* conversion of adsorbed CH₃CHC(O)CHC and adsorbed oxygen into adsorbed CH₂CHC(O)CHC and adsorbed OH on Ru(0001): RPBE//rev-vdW-DF2 activation barrier with respect to the separately adsorbed reactants 1.31 eV
* reaction of adsorbed Al(CH₃)₃Cl with adsorbed MoOCl₂ to form adsorbed Al(CH₃)₂Cl and MoO(CH₃)Cl₂ on Mo(110): r2SCAN+rVV10//rev-vdW-DF2 (remark: the same calculation in rev-vdW-DF2 missed its lab check; a pose with a barely broken bond is lower; close to its periodic image, so may depend on the cell's size; a lower path, on which other bonds change too, may exist; only an estimate, as no saddle converged; the top lies below the separated reactants or products) activation barrier with respect to the separately adsorbed reactants -0.01 eV